Calculated properties

With DFT (r2SCAN), we obtain for rhombohedral intermetallic Ba₂SrPt₉ (R3̄m) a per-atom electron population of the occupied Ba(5p) states of 5.9, a centre of gravity of the occupied Ba 5p states with respect to the Fermi energy of -13.15 eV, a per-atom electron population of the occupied Pt(5d) states of 9.1 and a centre of gravity of the occupied Pt 5d states with respect to the Fermi energy of -3.06 eV.
With r2SCAN+U+rVV10, we obtain for scacchite (manganese chloride) (R3̄m) a per-atom electron population of the occupied Mn(3d) states of 5.2, a centre of gravity of the occupied Mn 3d states with respect to the top of the valence band of -2.81 eV, a per-atom electron population of the occupied Cl(3p) states of 5.6 and a centre of gravity of the occupied Cl 3p states with respect to the top of the valence band of -2.61 eV.
With DFT (r2SCAN), we obtain for TaV4Sb4 (I4/m) a per-atom electron population of the occupied Ta(5d) states of 4.1, a centre of gravity of the occupied Ta 5d states with respect to the Fermi energy of -2.31 eV, a per-atom electron population of the occupied V(3d) states of 4.0, a centre of gravity of the occupied V 3d states with respect to the Fermi energy of -1.68 eV, a per-atom electron population of the occupied Sb(5s) states of 1.6 and a centre of gravity of the occupied Sb 5s states with respect to the Fermi energy of -9.67 eV.
Calculations on ScIn(AsO4)2 (I-4m2) with DFT (r2SCAN) yield a per-atom electron population of the occupied As(4s) states of 0.5, a centre of gravity of the occupied As 4s states with respect to the top of the valence band of -8.17 eV, a per-atom electron population of the occupied As(4p) states of 1.2, a centre of gravity of the occupied As 4p states with respect to the top of the valence band of -4.44 eV, a per-atom electron population of the occupied O(2p) states of 4.9 and a centre of gravity of the occupied O 2p states with respect to the top of the valence band of -2.14 eV.
With DFT (r2SCAN), we obtain for hexagonal HfTiCSb (P6₃mc) a per-atom electron population of the occupied Hf(5d) states of 3.1, a per-atom electron population of the occupied Ti(3d) states of 2.9, a centre of gravity of the occupied Ti 3d states with respect to the Fermi energy of -2.48 eV, a per-atom electron population of the occupied C(2p) states of 3.4, a centre of gravity of the occupied C 2p states with respect to the Fermi energy of -3.65 eV and a per-atom electron population of the occupied Sb(5s) states of 1.6.
With DFT (r2SCAN), we obtain for CoNi14Pd (Amm2) a per-atom electron population of the occupied Co(3d) states of 7.7, a centre of gravity of the occupied Co 3d states with respect to the Fermi energy of -2.92 eV, a per-atom electron population of the occupied Ni(3d) states of 8.8, a centre of gravity of the occupied Ni 3d states with respect to the Fermi energy of -2.34 eV, a per-atom electron population of the occupied Pd(4d) states of 9.3 and a centre of gravity of the occupied Pd 4d states with respect to the Fermi energy of -4.10 eV.
Calculations on monoclinic Ba₃SrMg₂Si₄O₁₄ (Cm) with DFT (r2SCAN) yield a per-atom electron population of the occupied Ba(5p) states of 5.9, a centre of gravity of the occupied Ba 5p states with respect to the top of the valence band of -9.85 eV, a per-atom electron population of the occupied Si(3p) states of 0.9, a centre of gravity of the occupied Si 3p states with respect to the top of the valence band of -3.39 eV, a per-atom electron population of the occupied O(2p) states of 5.3 and a centre of gravity of the occupied O 2p states with respect to the top of the valence band of -1.83 eV.
With r2SCAN+U, we obtain for KMn8O16 (P-1) a per-atom electron population of the occupied K(3p) states of 6.0, a centre of gravity of the occupied K 3p states with respect to the Fermi energy of -12.68 eV, a per-atom electron population of the occupied Mn(3d) states of 4.8, a centre of gravity of the occupied Mn 3d states with respect to the Fermi energy of -5.44 eV, a per-atom electron population of the occupied O(2p) states of 4.9 and a centre of gravity of the occupied O 2p states with respect to the Fermi energy of -4.62 eV.
Calculations on orthorhombic lead manganese tin oxide PbMn₂SnO₈ (Cmmm) with r2SCAN+U yield a per-atom electron population of the occupied Pb(6s) states of 0.8, a centre of gravity of the occupied Pb 6s states with respect to the top of the valence band of -7.53 eV, a per-atom electron population of the occupied Pb(6p) states of 0.8, a centre of gravity of the occupied Pb 6p states with respect to the top of the valence band of -4.03 eV, a per-atom electron population of the occupied Mn(3d) states of 4.7 and a centre of gravity of the occupied Mn 3d states with respect to the top of the valence band of -4.10 eV.
Calculations on tetragonal LaRh₂SbAs (P4/nmm) with DFT (r2SCAN) yield a per-atom electron population of the occupied La(5d) states of 2.2, a centre of gravity of the occupied La 5d states with respect to the Fermi energy of -2.63 eV, a per-atom electron population of the occupied La(4f) states of 0.2, a centre of gravity of the occupied La 4f states with respect to the Fermi energy of -1.91 eV, a per-atom electron population of the occupied Rh(4d) states of 8.4 and a centre of gravity of the occupied Rh 4d states with respect to the Fermi energy of -2.77 eV.
With DFT (r2SCAN), we obtain for orthorhombic Zr₅C₄O (Immm) a per-atom electron population of the occupied Zr(4d) states of 2.7, a centre of gravity of the occupied Zr 4d states with respect to the Fermi energy of -3.95 eV, a per-atom electron population of the occupied C(2p) states of 3.3, a centre of gravity of the occupied C 2p states with respect to the Fermi energy of -3.31 eV, a per-atom electron population of the occupied O(2p) states of 4.9 and a centre of gravity of the occupied O 2p states with respect to the Fermi energy of -6.64 eV.
Calculations on monoclinic La₆CTe₅ (C2/m) with r2SCAN+rVV10 yield a per-atom electron population of the occupied La(5d) states of 2.1, a per-atom electron population of the occupied La(4f) states of 0.2, a centre of gravity of the occupied La 4f states with respect to the Fermi energy of -2.22 eV, a per-atom electron population of the occupied C(2p) states of 3.2, a centre of gravity of the occupied C 2p states with respect to the Fermi energy of -1.83 eV and a per-atom electron population of the occupied Te(5s) states of 1.6.